{"compound": "zinc-blende SiGe", "system": "B-vacancy pair (B_{Si}–V_{Si}), an ordered alloy, charge -1, spin 1, about Cs symmetry, nucleus: Ge with 3 Si at 2.42 to 2.43 Å, 3.54 Å from the atom with the most spin, mean of 2 alike", "method": "HSE06", "remark": "the isotropic part lacks core polarization", "isotropic ⁷³Ge hyperfine coupling a [MHz]": -102, "axial ⁷³Ge hyperfine coupling b (A∥ = a + 2b) [MHz]": -7.27}